First-principles data

the gas-phase protolysis SiCl2I2 + HI → SiClI3 + HCl by ωB97X-D3(BJ) -> ΔS of reaction at 1 bar and 298 K -6.6 J/(mol K), ZPE contribution to the enthalpy of reaction 1.5 kJ mol⁻¹
amorphous In-Ga oxide (In:Ga = 1:1), O atom (bonded to 3 In and 1 Ga; 2.54 Å from the defect) at interstitial H (charge +1; as a hydroxyl; nearest metals Ga at 2.4 Å, Ga at 2.5 Å, In at 2.6 Å, In at 2.6 Å and In at 2.7 Å) by HSE06 on r2SCAN geometries (remark: such values missed their lab check; a learned potential made the glass; the sign means little, as η is near 1) -> nuclear quadrupole coupling constant C_Q of ¹⁷O -2.50 MHz